Simulation summary

Q: What does PBEsol give for Ru2RhNiAl4 (space group Pmm2) (-3% uniaxial strain along [100])?
A: The electron-phonon coupling constant λ is 0.094 and the electrons' mean free path at 300 K is 35.24 nm.

Q: What does r2SCAN give for orthorhombic CaCu₂C₂ (space group Fddd, #70) (on the lattice of CaRu2C2)?
A: The electron-phonon coupling constant λ is 1.029 and the electrons' mean free path at 300 K is 2.222 nm.

Q: What does PBEsol give for cubic Li₂CdIn (space group F-43m, #216) (on the lattice of Li2IrIn)?
A: The electron-phonon coupling constant λ is 0.266 and the electrons' mean free path at 300 K is 22.89 nm.

Q: What does r2SCAN give for Sr2CuGe (space group Amm2)?
A: The electron-phonon coupling constant λ is 0.393 and the electrons' mean free path at 300 K is 4.840 nm.

Task: estimate the r2SCAN result for TaHfMo2P4 (space group Pmm2).
Answer: electron-phonon coupling constant λ 0.280 and electrons' mean free path at 300 K 7.750 nm

Q: What does r2SCAN give for orthorhombic HfGaZn (space group Imma, #74)?
A: The electron-phonon coupling constant λ is 0.285 and the electrons' mean free path at 300 K is 6.723 nm.

Task: estimate the r2SCAN result for Mo2NiRh (space group Pmm2) (on the lattice of Mo2IrRh).
Answer: electron-phonon coupling constant λ 0.513 and electrons' mean free path at 300 K 4.121 nm

Q: What does r2SCAN give for cubic CaYAgGa (space group F-43m, #216)?
A: The electron-phonon coupling constant λ is 0.549 and the electrons' mean free path at 300 K is 4.918 nm.